How well do first-principles methods describe SrSnF4 (P4/nmm)?

Lattice constant a. Measurements give 4.175 Å (tetragonal). Calculations give 4.314 Å with rev-vdW-DF2.

Lattice constant c. In the lab it is 11.448 Å (tetragonal). Calculations give 10.27 Å with rev-vdW-DF2.